Simulation summary

Q: What does rev-vdW-DF2 give for the reaction Rh(EtCp)(CO)* → Rh(EtCp)* + CO* on Rh(111)?
A: The transition-state Rh–C bond length for the bond being broken is 2.71 angstrom, the TS imaginary mode frequency with a frozen slab (absolute value) is 51 cm⁻¹, the Q_ads^TS (Bader, net) is 0.15 e and the ΔZPE‡ (forward) is -0.01 eV.